β-Si3N4(0001) with 6.0 NH2 and 6.0 NH per nm², then modified (NH2 replaced by Br: 0.7 per nm²), recoil ejection of Br from the surface, kick along the outward normal to the Br atom, which has 1 Br-Si bond to the surface and lies 0.28 Å below the highest atom, 1.50 nm² cell at 0 K, one trajectory after a recoil of 6.064 eV by r2SCAN molecular dynamics → E_kin,⊥ of the Br atom at 14.8 fs 5.37 eV, E_kin,⊥ of the Br atom at 28.3 fs 4.55 eV, E_kin,⊥ of the Br atom at 44.8 fs 3.80 eV, E_kin,⊥ of the Br atom at 61.3 fs 3.33 eV, E_kin,⊥ of the Br atom at 79.3 fs 3.00 eV